* encounter complex for gas-phase conversion of HfHI3 and AlH3 into HfH2I2 and AlH2I by ligand exchange, multiplicity: singlet: ωB97X-D3(BJ) Hf–I distance (bond broken in the reaction) 2.66 Å, Mayer bond order of the Hf–I bond broken in the reaction 1.22, Al–H distance (bond broken in the reaction) 1.67 Å, Mayer bond order of the Al–H bond broken in the reaction 0.57, d(Hf–H) for the bond formed by the reaction 2.08 Å, Mayer bond index of the Hf-H bond that the reaction creates 0.37